1. gas-phase reaction SnCl3(OiPr) → SnCl3 + OiPr: ωB97M(2)//PBE0-D3(BJ) (remark: not checked against measurements) bond dissociation enthalpy (BDE) at 298 K 322.5 kJ mol⁻¹
2. a 2-atom Rh cluster on bare AlN(10-10), lowest form found, unreacted with the surface: HSE06+D3(BJ)//r²SCAN+rVV10 (remark: the same calculation in r2SCAN+rVV10 missed its lab check) energy gain per atom on clustering of isolated adatoms (positive if clustering is favourable) 0.37 eV, adatom detachment energy (one atom, final state an isolated adatom) 0.75 eV, mean adsorption energy per atom relative to free atoms (positive = exothermic) 3.56 eV
3. 5-layer stack of BN in Ab Bc Ca Ac Ca stacking, sites labeled bottom to top, uppercase for anions and lowercase for cations: r²SCAN+rVV10 (remark: not checked against measurements) conduction band minimum at M relative to the top vacuum level -1.245 eV, CBM weight on layer 1 from the bottom 3 %, CBM weight on layer 2 from the bottom 15 %, CBM weight on layer 3 from the bottom 36 %, CBM weight on layer 4 from the bottom 37 %, CBM weight on layer 5 from the bottom 10 %
4. m-phase HfO2 (P21/c) with a titanium content of 12.5% of all cations, no applied stress, one SQS realization with cell contents Hf28Ti4O64: r²SCAN+rVV10 (remark: not checked against measurements) short lattice constant of the pseudocubic cell 5.053 Å, intermediate pseudocubic lattice parameter 5.149 Å, longest pseudocubic lattice constant 5.238 Å
5. gaseous Si2Cl6: PBE0-D3(BJ) R(Si-Cl) 2.03 Å, Si-Si distance 2.33 Å
6. β-Ga2O3 (C2/m) with Zr on 4.17% of the Ga sites (1.6×10²¹ cm⁻³), periodic array of neutral dopants, site beside 6 O, at the undoped r2SCAN lattice, site symmetry m, no spin-orbit coupling: LAK on r²SCAN geometries (remark: the same calculation in HSE06 missed its lab check) optical (conductivity) effective mass of electrons in the a direction (undoped host, RBA, same carrier density) 0.498 m_e, m*_opt along b (rigid-band model of the undoped host at the same electron density) 0.478 m_e, electron optical effective mass perpendicular to both a and b from the rigid bands of the pristine host at equal carrier density 0.475 m_e
7. clean TiN(100) surface, MoO2Cl2 adsorbed on a full inhibitor layer of pyridine (bound by pyridine → C5H4N* + ½ H2; 4.5 per nm²), 1.78 nm² supercell: transition-state theory on optB88-vdW//r²SCAN+rVV10 (remark: not checked against measurements; the adsorbed precursor is ionized, so this holds only at about one per cell; with estimated vibrations) Ea(molecular desorption, 400 °C) in the Arrhenius rate law 1.00 eV, lg(k_des/s⁻¹), molecular desorption, T = 250 °C 6.7, lg(k_des/s⁻¹), molecular desorption, T = 400 °C 8.9, lg(k_des/s⁻¹), molecular desorption, T = 550 °C 10.3
8. an adlayer of Cp on Si-terminated Mo5Si3(110), 1.01 nm² cell: rev-vdW-DF2 work function for an areal density of 1.0 adsorbates per nm² 4.56 eV, mean atoms-in-molecules (Bader) net charge per adsorbate at 1.0 per square nanometre -1.37 e, work function for an areal density of 2.0 adsorbates per nm² 4.38 eV, mean atoms-in-molecules (Bader) net charge per adsorbate at 2.0 per square nanometre -1.39 e, work function for an areal density of 3.0 adsorbates per nm² 4.33 eV, mean atoms-in-molecules (Bader) net charge per adsorbate at 3.0 per square nanometre -1.09 e
9. S at the Σ3 (112)[1-10] symmetric tilt grain boundary (coherent twin) in bcc Mo, substitutional at Mo site, 2.74 solute atoms/nm²: r²SCAN + Landauer transport (remark: this method missed its lab check on pure metals' clean boundaries; may not be converged) excess specific resistance relative to the clean boundary 0.245 fΩ m², area-specific resistance 0.905 fΩ m², mean electron reflectance 52.0 %, specific Landauer conductance (per unit area) 0.5750 ×10¹⁵ S/m²
10. germanium–thallium neutral-atom pair in isolation, lowest state found, referenced to the free atoms: scalar-relativistic r²SCAN (remark: not checked against measurements; lacks spin-orbit coupling, which matters here) E_int at R = 1.1 Å 135.7 eV, E_int at R = 1.2 Å 85.50 eV, E_int at R = 1.3 Å 54.31 eV, E_int at R = 1.4 Å 34.59 eV, E_int at R = 1.5 Å 21.92 eV, E_int at R = 1.6 Å 13.69 eV
11. gas-phase dissociation BMe2(OSiH3) → BMe(OSiH3) + CH3: PBE0-D3(BJ)//ωB97X-D3(BJ) (remark: not checked against measurements) bond cleavage energy at 0 K 4.24 eV
12. wurtzite AlN with Mg on 16.7% of the cation sites and Ta on 8.33% of the cation sites, (0001) film at -2% biaxial strain, one quasi-random Al36Mg8Ta4N48 cell: PBEsol (remark: the same calculation in r2SCAN+rVV10 missed its lab check) thickness coupling coefficient kt² 6.3 %